Calculated properties

- B4AlSbAs4 (space group Cm): PET-OMAD-S (machine-learned potential) shear modulus (Hill average) 72.80 GPa, Young's modulus (Hill average) 178.1 GPa, highest zone-centre vibration of the computed cell 655.5 cm⁻¹, energy of mixing from B4AlSb5 and B4AlAs5 in the Cm structure 3.345 meV/atom, Poisson's ratio (Hill average) 0.224, Vickers hardness (empirical estimate) 10.99 GPa
- PbSn3Cs4Cl12 (space group No. 229): MACE-MPA-0 (machine-learned potential) shear modulus (Hill average) 10.90 GPa, Young's modulus (Hill average) 28.20 GPa, highest zone-centre vibration of the computed cell 269.7 cm⁻¹, Poisson's ratio (Hill average) 0.293, longitudinal speed of sound in a polycrystal 3.276 km/s, transverse speed of sound in a polycrystal 1.771 km/s
- HfZrSn3S5Se5 (space group P3m1): PET-OMat-S+D3(BJ) (machine-learned potential) shear modulus (Hill average) 21.29 GPa, Young's modulus (Hill average) 53.45 GPa, elastic constant C11 118.6 GPa, elastic constant C12 31.75 GPa, elastic constant C13 13.45 GPa, elastic constant C33 35.21 GPa
- Cd6ZnHgSe8 (space group P1): Stillinger-Weber (force field) shear modulus (Hill average) 29.60 GPa, Young's modulus (Hill average) 75.33 GPa, highest zone-centre vibration of the computed cell 297.8 cm⁻¹, energy of mixing from Cd3ZnSe4 and Cd3HgSe4 in the Pc structure 0.181 meV/atom, Poisson's ratio (Hill average) 0.272, longitudinal speed of sound in a polycrystal 3.963 km/s